Computed values

Formula  Symmetry  System  Method  Remark  Result
silver(I) phosphate  R3c, #161  arsenic-on-phosphorus substitution, substituted fraction x = 1/8  r²SCAN  -  cell length a 8.529 Å; c lattice constant 10.48 Å; ⟨d⟩ from the doped site to its 4 NNs 1.701 Å; ΔV_atom/V_atom 0.677 %
Y5SbBi4  I4/m, #87  (110) surface plane, slab thickness = 13.9 Å  OFR2  doubtful: it includes the strain energy of another functional's geometry  surface energy per unit area 0.87 J/m2
Zr2FeSi2  P4/mbm  (100) surface, 12.3 Å film  LDA  doubtful: it includes the strain energy of another functional's geometry  surface energy per unit area 2.48 J/m2
Zn5S4Te  I-4, #82  -  r²SCAN+D3(BJ)  -  calculated energy band gap 2.44 eV
CaNiSi2  -  (11-20) slab, ~8 Å thick, indexed on the ordered crystal's axes, outermost Ca replaced by Ba  PBEsol  -  mean nearest-neighbour distance 2.478 Å; thickness d from the bottommost to the topmost atom 6.986 Å; distance from a substituent to the closest unsubstituted atom of the slab 3.245 Å
magnesium sulphide  P4_2/mnm, #136  (100) surface plane, slab thickness = 10.2 Å  HSE06  -  calculated energy band gap 4.60 eV
Ag2Cu  P3m1, #156  palladium-on-silver substitution (site 6 of 6), substituted fraction x = 1/24  r²SCAN  -  cell length a 2.824 Å; c lattice constant 20.08 Å; ⟨d⟩ from the doped site to its 12 NNs 2.787 Å; ΔV_atom/V_atom -0.462 %
Sc4PdAg3  P4/mmm  (110) surface, 7.1 Å film  PBEsol  -  work function φ 3.54 eV
TaMo5Pt10  Immm, #71  -  PBEsol  -  compression modulus 288 GPa
Zr4InSiC2  P-6m2  neutral Si-on-In antisite, 32-atom cell, from the pure elements  r²SCAN  -  formation energy E_f 0.34 eV
TaV2N  C2/m, #12  (010) surface plane, slab thickness = 8.7 Å  TM  doubtful: it includes the strain energy of another functional's geometry  surface energy per unit area 2.71 J/m2
Ag5Cu2  C2/m  (100) surface, 9.5 Å film  PBEsol  -  work function φ 4.41 eV